Q: What does LDA+SOC give for BeLiP (space group P-6m2, no. 187)?
A: The near-Fermi-level density of states (DOS, window half-width ≈ 0.2 eV) is 0.181 states/eV per atom and the mean Fermi velocity ⟨vF⟩ is 12.02 10⁵ m/s.

Q: What does r2SCAN+D3(BJ) give for Sn2ZrS4Se2 (space group Cm, no. 8) (+0.75% biaxial strain in the (010) plane) (remark: without LO-TO splitting)?
A: The maximum zone-center phonon frequency (no LO-TO splitting) is 326 cm^-1.

Task: estimate the SevenNet-0 (machine-learned potential) result for Pb3Ca2O8 (space group C2/m, no. 12).
Answer: K0 88 GPa

Q: What does r²SCAN give for In5P2Bi3 (space group I-4m2, no. 119)?
A: The lowest zone-center optical phonon frequency (negative if imaginary) is 21.21 cm^-1.

Task: estimate the r²SCAN result for beta-TiAl2O5 (+1% uniaxial strain along [001]).
Answer: computed band gap 3.50 eV

Task: estimate the GGA-PBEsol result for InAgRbF6 (space group C2, no. 5).
Answer: Hill shear modulus 9.60 GPa, Young's modulus E in the Hill approximation 25.52 GPa, Poisson's ratio (Voigt–Reuss–Hill average) 0.329, polycrystalline longitudinal elastic wave velocity vl 3.049 km/s, vt (polycrystal) 1.539 km/s and elastic-constant Debye temperature TD 191.8 K

Q: What does r2SCAN+D4 give for Cs3K2AuSb2 (space group R-3m)?
A: The hole eff. mass (directional harmonic avg.) is 0.987 mₑ.

Task: estimate the r2SCAN+rVV10 result for ordered AlAs0.5Sb0.5 (space group P3m1, no. 156) (+1% biaxial strain in the (0001) plane, other dimensions held).
Answer: strain-induced change in total energy 2.502 meV atom⁻¹ and average in-plane normal stress (+ tensile, − compressive) 1.536 GPa

Task: estimate the HLE17 result for CuPtPS2 (space group Cmc2_1, no. 36) (remark: doubtful: the gap is so narrow that the bands may be crossed or inverted).
Answer: computed minimum vertical band gap 0.600 eV

Q: What does optB88-vdW give for Al2InLi3Te6 (space group I-4, no. 82) (remark: doubtful: it includes the strain energy of another functional's geometry)?
A: The formation energy is -0.73 eV/atom.

Q: What does AM05 give for Mo2CaO4 (space group I4_1/amd, no. 141) (+3.6% uniaxial strain along [100])?
A: The net magnetic moment μ is 0.00 Bohr magnetons per atom.

Task: estimate the MACE-MPA-0 (machine-learned potential) result for MgSc2Zn (space group P4mm).
Answer: Hill shear modulus 29.84 GPa, Young's modulus E in the Hill approximation 74.76 GPa, second-order elastic constant C11 92.47 GPa, second-order elastic constant C12 16.10 GPa, second-order elastic constant C13 42.60 GPa and second-order elastic constant C33 65.98 GPa